Computed values

LaCuS2 (R-3m) by GW (G0W0@r2SCAN) → calculated bandgap energy 3.16 eV
HfTiNiSi₃ (hafnium titanium nickel silicide) (Amm2), (010) surface plane, 5.6 Å film by DFT-PBEsol → work function φ 4.45 eV
Ca₂Zr₃O₈ (calcium zirconium oxide) (C2/m), (100) surface plane, 5.2 Å film by DFT (LDA) (remark: doubtful: it includes the strain energy of another functional's geometry) → specific surface energy 0.92 J/m²
TiTa8 (I4/mmm) by r2SCAN+SOC → calculated bandgap energy 0.00 eV
BaAgAuS₂ (barium silver gold sulfide) (C2/m), neutral Au vacancy, 30-atom cell by DFT-r2SCAN → calculated largest Eg near the Fermi energy 1.643 eV, calculated energy separation between the highest filled and lowest empty states 0.000 eV
Mn-Pt-Ni compound Mn₂PtNi₉ (P3̄m1), (0001) surface plane, 12.3 Å film by DFT-r2SCAN → D(E) averaged from about 0.2 eV below to about 0.2 eV above EF 0.760 states/eV per atom, degree of spin polarisation around EF -60.45 %, largest local spin magnetic moment μ_spin 3.921 μ_B
Ti3Co5Al2 (P4/mmm), (110) surface, 8.2 Å film by DFT-PBEsol → work function φ 4.44 eV
Ga₂B₃N₃As₂ (Cm) by r2SCAN+SOC → D(E) averaged from about 0.4 eV below to about 0.4 eV above EF 0.143 states/eV per atom
WAlO₄ (tungsten aluminum oxide) (Cmmm), In substituting for W, 1 in 4 by AM05 (remark: doubtful: it includes the strain energy of another functional's geometry) → substitutional energy 2.45 eV
Ti2MoAl5 (P4/mmm), neutral Ti-on-Al antisite (next to 8 Al and 4 Mo), 32-atom cell, from the pure elements by r2SCAN+SOC → formation enthalpy -0.49 eV
Ca-Y-In compound Ca₄YIn₅ (P4/mmm) by DFT-PBEsol → C33 60.11 GPa, C44 42.64 GPa, Poisson's ratio (Voigt–Reuss–Hill average) 0.273
Ca-Ga-Al compound Ca₂GaAl₂ (C2/m), (010) surface plane, 6.7 Å film by DFT-HSE06 → D(E) averaged from about 0.2 eV below to about 0.2 eV above EF 0.314 states/eV per atom
Nb-W-Al compound NbWAl₆ (C2/m), neutral Al vacancy (next to 8 Al, 3 Nb and 1 W), 24-atom cell by DFT-r2SCAN → D(E) averaged from about 0.4 eV below to about 0.4 eV above EF 0.205 states/eV per atom
Ti-Mo-Rh compound Ti₃MoRh₂ (P3̄m1) by DFT-PBEsol → average volume per atom 14.6 A^3/atom
Zr₂AlC (zirconium aluminum carbide) (R3̄m), (112̄0) surface plane, 6.6 Å film by DFT-HSE06 → D(E) averaged from about 0.2 eV below to about 0.2 eV above EF 0.583 states/eV per atom
ordered Mg₀.₃₇₅Cd₀.₂₅Zn₀.₃₇₅S (Pm), neutral Mg vacancy (site 1 of 3), 32-atom cell, from the pure elements by DFT-PBEsol → formation enthalpy 5.73 eV
Cs2TcBr6 (Fm-3m), (110) surface, 7.4 Å film by r2SCAN+SOC → work function φ 5.51 eV
CoFe, (110) film, about 8 Å thick, with Mn for the outermost Fe by WC → D(E) averaged from about 0.2 eV below to about 0.2 eV above EF 0.810 states/eV per atom, degree of spin polarisation around EF -6.23 %, largest local spin magnetic moment μ_spin 3.182 μ_B
SrI2 (R-3m), sheet, 1 layer by HSE06+D3 → cleavage energy 0.10 J/m²
In₇P₃As₄ (R3) by DFT-HSE06 → calculated largest Eg near the Fermi energy 0.786 eV, calculated energy separation between the highest filled and lowest empty states 0.786 eV
α-strontium cyanamide, Ba substituting for Sr, 1 in 8 by DFT-r2SCAN → substitutional energy 0.26 eV
URh₂Ge₂ (uranium rhodium germanide) (P4/nmm) by PBEsol+SOC (remark: not the ground state; doubtful) → calculated bandgap energy 0.00 eV [experiment: URh2Ge2 (phase not stated): band gap = 0 eV (a metal, no gap)]
V₂Nb₃C₂N₃ (P3m1), Mo substituting for Nb (site 1 of 3), 1 in 12 by r2SCAN+SOC → D(E) averaged from about 0.4 eV below to about 0.4 eV above EF 0.478 states/eV per atom
La₂WMoC₃ (lanthanum tungsten molybdenum carbide) (Cm), (010) surface plane, 3.4 Å film by DFT-r2SCAN → D(E) averaged from about 0.2 eV below to about 0.2 eV above EF 0.645 states/eV per atom